At the rev-vdW-DF2//r²SCAN+rVV10 level, the reaction [C4H9O3P]H* + MoOCl4 → [C4H9O3P]MoOCl3* + HCl at a full inhibitor layer of butylphosphonic acid (bound by BuPO3H2 + OH* → PC4H10O3* + H2O; 3.4 per nm²) on amorphous SiO2 with 4.1 OH per nm² (1.45 nm² cell) (remark: not checked against measurements; an unconfirmed saddle; one patch of a glass that a learned potential made; the slab has a lower form) shows a transition-state energy referenced to the reactants at infinite separation of 0.36 eV and a surface reaction barrier starting from the adsorbed state of 1.04 eV. According to r²SCAN+rVV10, the reaction RuO4 → RuO3* + O* at a full inhibitor layer of thiophene (bound by thiophene → C4H3S* + ½ H2; 3.9 per nm²), less one molecule per cell, on clean TiN(100) (1.78 nm² cell) (remark: not checked against measurements; an unconfirmed saddle; its electronic state is in doubt; other bonds change too) has a transition-state energy referenced to the reactants at infinite separation of -6.11 eV and a ΔE_TS = E_TS(with inhibitor) − E_TS(without inhibitor), best site on each surface of 0.88 eV. At the HSE06-D3(BJ)//r²SCAN+rVV10 level, the reaction O-H* + MoO2Cl2 → O-MoO2Cl* + HCl at a full inhibitor layer of chlorotrimethylsilane (bound by SiMe3Cl + H* → SiC3H9* + HCl; 2.7 per nm²), less one molecule per cell, on amorphous Al2O3 with 7.2 OH per nm² (1.11 nm² cell) (remark: not checked against measurements; one patch of a glass that a learned potential made; the slab has a lower form) shows a transition-state energy referenced to the reactants at infinite separation of -0.22 eV, a surface reaction barrier starting from the adsorbed state of 0.99 eV, a reaction energy with the products still adsorbed, referenced to the separated reactants of -0.90 eV and a reaction energy from the separated reactants to the separated products of -0.49 eV. At the rev-vdW-DF2//r²SCAN+rVV10 level, the reaction Mo(CO)6 → Mo(CO)5* + CO at a full inhibitor layer of acetylacetone (enol) (bound by Hacac + NH2* → C5H7O2* + NH3; 3.4 per nm²), less one molecule per cell, on amorphous Si3N4 film surface with NH2 and NH site densities of 4.3 and 4.3 nm⁻², respectively (1.16 nm² cell) (remark: not checked against measurements; from a constrained structure, not a true saddle; its edge-sharing tetrahedra may be unusually reactive; one patch of a glass that a learned potential made; the slab has a lower form) shows a transition-state energy referenced to the reactants at infinite separation of 1.54 eV, a surface reaction barrier starting from the adsorbed state of 2.09 eV and a ΔE_TS = E_TS(with inhibitor) − E_TS(without inhibitor), best site on each surface of 0.88 eV. At the optB88-vdW//r²SCAN+rVV10 level, the reaction Zr(NMe2)4 → C8H23N4Zr* + H* (by C-H scission; Zr(NMe2)4 = tetrakis(dimethylamido)zirconium) at a full inhibitor layer of (dimethylamino)trimethylsilane (bound by SiMe3(NMe2) → SiC5H14N* + ½ H2; 2.0 per nm²), less one molecule per cell, on bare tungsten(110) (1.48 nm² cell) (remark: not checked against measurements; other bonds change too) shows a transition-state energy referenced to the reactants at infinite separation of -1.29 eV, a surface reaction barrier starting from the adsorbed state of 0.59 eV, a ΔE_TS = E_TS(with inhibitor) − E_TS(without inhibitor), best site on each surface of 1.80 eV and a reaction energy with the products still adsorbed, referenced to the separated reactants of -2.45 eV. According to optB88-vdW//r²SCAN+rVV10, the reaction [C4H9S]* + HfCp2Cl2 → Cl* + [C4H9S]Hf(C5H5)2Cl (HfCp2Cl2 = dichlorobis(cyclopentadienyl)hafnium) at a full inhibitor layer of butanethiol (bound by BuSH + OH* → C4H9S* + H2O; 3.3 per nm²), less one molecule per cell, on a-HfO2 with an OH site density of 6.7 sites/nm² (1.19 nm² cell) (remark: not checked against measurements; from a constrained structure, not a true saddle; one patch of a glass that a learned potential made; the constraint may raise the top; the products lie above the transition state) has a transition-state energy referenced to the reactants at infinite separation of -0.05 eV. According to rev-vdW-DF2//r²SCAN+rVV10, the reaction Ru(PhEt)(Et-chd) → Ru(PhEt)* + Et-chd* (Ru(PhEt)(Et-chd) = (1-ethyl-1,4-cyclohexadiene)(ethylbenzene)ruthenium) at a full inhibitor layer of acetylacetone (enol) (bound by Hacac → C5H7O2* + ½ H2; 2.5 per nm²) on bare ruthenium(0001) (1.57 nm² cell) (remark: not checked against measurements; from a constrained structure, not a true saddle; the inhibitors move aside, over an unknown barrier) has a transition-state energy referenced to the reactants at infinite separation of 3.16 eV, a surface reaction barrier starting from the adsorbed state of 4.07 eV and a ΔE_TS = E_TS(with inhibitor) − E_TS(without inhibitor), best site on each surface of 4.82 eV. At the r²SCAN+rVV10 level, the reaction O-H* + HfI4 → O-HfI3* + HI on a-Ta2O5 with an OH site density of 4.7 sites/nm² (1.27 nm² cell) (remark: this method missed its lab check on barriers; one patch of a glass that a learned potential made; the slab has a lower form) shows a transition-state energy referenced to the reactants at infinite separation of -1.79 eV.